First-principles data

* the aqueous cleavage of the Si-O bond of Si(OSi(OH)3)(OH)2-OSi(OH)3 (a cluster model of SiO2) by H3PO4, 3 further explicit waters, etchant at 1 mol/L, an alternative to the lowest path found, associative path: ωB97M-V/SMD//B3LYP-D4 (remark: this method missed its lab check) free energy of activation ΔG_act (25 °C, max. rise from reactants or any prior minimum) 63.4 kJ/mol